1. titanium (space group P6$_3$/mmc, No. 194), H hopping between interstitial positions, excluding tunneling effects, slowest principal axis of D, little anisotropy: r²SCAN + harmonic transition-state theory (remark: this method missed its lab check on activation energies) log₁₀[D(100 °C)/(m² s⁻¹)] -14.0, log₁₀[D(400 °C)/(m² s⁻¹)] -10.5, log₁₀[D(800 °C)/(m² s⁻¹)] -8.9, effective activation energy of diffusivity, −k$_B$ d(ln D)/d(1/T), at 400 °C 0.58 eV, common logarithm of the diffusion frequency factor D₀ in m²/s at 400 °C -6.1
2. NiAl (space group Pm-3m), C migration by the interstitial mechanism: PBEsol + harmonic transition-state theory on rescaled r²SCAN geometries and vibrations (remark: not checked against measurements) log₁₀[D(100 °C)/(m² s⁻¹)] -11.7, log₁₀[D(400 °C)/(m² s⁻¹)] -9.5, log₁₀[D(800 °C)/(m² s⁻¹)] -8.4, effective activation energy of diffusivity, −k$_B$ d(ln D)/d(1/T), at 400 °C 0.37 eV, common logarithm of the diffusion frequency factor D₀ in m²/s at 400 °C -6.7